Computed values

When Br₄Cl₂Cs₂Pt (I4/mmm, tetragonal) is calculated with r2SCAN+rVV10, the number of electrons in occupied 5p states per Cs atom is 6.0, the occupied Cs 5p band centre relative to the VBM is -6.42 eV, the number of electrons in occupied 5d states per Pt atom is 8.2, the occupied Pt 5d band centre relative to the VBM is -3.42 eV, the number of electrons in occupied 4p states per Br atom is 5.4 and the occupied Br 4p band centre relative to the VBM is -1.53 eV.
We ran r2SCAN meta-GGA on B₄CaFe (Cmmm, orthorhombic) and found that its number of electrons in occupied 3d states per Fe atom is 6.7, its normalized first moment of the occupied Fe 3d projected density of states about E_F is -2.32 eV, its number of electrons in occupied 2p states per B atom is 2.7 and its normalized first moment of the occupied B 2p projected density of states about E_F is -3.95 eV.
We ran r2SCAN meta-GGA on Al₃MnY₂ (P6₃/mmc, hexagonal) and found that its number of electrons in occupied 4d states per Y atom is 2.2, its normalized first moment of the occupied Y 4d projected density of states about E_F is -1.90 eV, its number of electrons in occupied 3d states per Mn atom is 5.5, its normalized first moment of the occupied Mn 3d projected density of states about E_F is -3.13 eV, its number of electrons in occupied 3p states per Al atom is 2.4 and its normalized first moment of the occupied Al 3p projected density of states about E_F is -2.82 eV.
We ran r2SCAN meta-GGA on CsO₃RbTi (C2/c, monoclinic) and found that its number of electrons in occupied 5p states per Cs atom is 5.9, its occupied Cs 5p band centre relative to the VBM is -7.54 eV, its number of electrons in occupied 4p states per Rb atom is 6.0, its occupied Rb 4p band centre relative to the VBM is -9.69 eV, its number of electrons in occupied 3d states per Ti atom is 2.1 and its occupied Ti 3d band centre relative to the VBM is -2.27 eV.
We ran r2SCAN meta-GGA on Ga₂Ir₂LaMg (P3̄m1, trigonal) and found that its number of electrons in occupied 5d states per La atom is 2.0, its normalized first moment of the occupied La 5d projected density of states about E_F is -2.50 eV, its number of electrons in occupied 4f states per La atom is 0.2, its normalized first moment of the occupied La 4f projected density of states about E_F is -1.59 eV, its number of electrons in occupied 5d states per Ir atom is 8.2 and its normalized first moment of the occupied Ir 5d projected density of states about E_F is -2.50 eV.
When Ra4La2RuSbO12 (R-3m) is calculated with r2SCAN meta-GGA, the number of electrons in occupied 5s states per Sb atom is 0.7, the occupied Sb 5s band centre relative to the VBM is -7.49 eV, the number of electrons in occupied 5p states per Sb atom is 1.1, the occupied Sb 5p band centre relative to the VBM is -4.35 eV, the number of electrons in occupied 2p states per O atom is 5.0 and the occupied O 2p band centre relative to the VBM is -2.15 eV.
We ran r2SCAN meta-GGA on AcAlWO6 (P-31c) and found that its number of electrons in occupied 5d states per W atom is 3.0, its occupied W 5d band centre relative to the VBM is -4.17 eV, its number of electrons in occupied 2p states per O atom is 4.9 and its occupied O 2p band centre relative to the VBM is -2.14 eV.
When HfN₂Zn (I4₁/amd, tetragonal) is calculated with r2SCAN meta-GGA, the number of electrons in occupied 3d states per Zn atom is 10, the occupied Zn 3d band centre relative to the VBM is -6.82 eV, the number of electrons in occupied 5d states per Hf atom is 2.0, the occupied Hf 5d band centre relative to the VBM is -4.27 eV, the number of electrons in occupied 2p states per N atom is 4.4 and the occupied N 2p band centre relative to the VBM is -3.30 eV.